DFT results

crystal	symmetry	theory	remark	result	expt.
monoclinic Y<sub>2</sub>ZnNiSe<sub>5</sub>	Cm	r2SCAN+rVV10	-	volume 25.1 Å³ per atom	-
monoclinic Mn<sub>3</sub>AlAs<sub>3</sub>	Cm	r²SCAN	-	density 4.57 g/cm³; energy above competing phases 77 meV/atom; cohesive energy 3.54 eV/atom	-
monoclinic Bi<sub>2</sub>NiSiS<sub>6</sub>	P2<sub>1</sub>/c	r2SCAN+rVV10	-	density 5.26 g/cm³; energy above competing phases 41 meV/atom; cohesive energy 3.85 eV/atom	-
orthorhombic La<sub>3</sub>NiO<sub>4</sub>	Cmmm	r²SCAN	-	largest atomic moment 0.72 μB; magnetisation 0.00 T; size of the spin polarisation at Fermi level 0.00 %; lead of parallel spins over the best other order -7 meV per magnetic atom	-
brannerite-type MnV<sub>2</sub>O<sub>6</sub>	C2/m	the RPA on the spins' coupling (on r2SCAN+U's orbitals)	too small to rank the orders	lead of parallel spins by the RPA 0.0 meV per magnetic atom	-
Bi2O3	Cm	r2SCAN+rVV10	-	energy of formation -1.18 eV per atom	Bi2O3 (P21/c): formation enthalpy -577 kJ/mol (298 K)
Ba2AgTaO5	Cmcm	r²SCAN	-	density 7.45 g/cm³; energy above competing phases 13 meV/atom; cohesive energy 5.95 eV/atom	-
rhombohedral MnTiF<sub>6</sub>	R-3	r2SCAN+U	-	energy of formation -3.41 eV per atom	-
monoclinic CoSi<sub>2</sub>P<sub>4</sub>	C2	r²SCAN	-	energy of formation -0.15 eV per atom	-
triclinic SrCeEuYBi<sub>2</sub>Au<sub>2</sub>O<sub>12</sub>	P1	r²SCAN	-	density 8.32 g/cm³; energy above competing phases 69 meV/atom; cohesive energy 5.01 eV/atom	-
monoclinic Rb<sub>6</sub>Cu<sub>4</sub>Pd<sub>5</sub>S<sub>12</sub>	C2/m	r2SCAN+rVV10	-	volume 23.8 Å³ per atom	-
monoclinic CuMn<sub>4</sub>SbTe<sub>3</sub>	Cm	HSE	-	calculated least direct gap 1.44 eV; calculated band gap with spin-orbit coupling 1.33 eV	-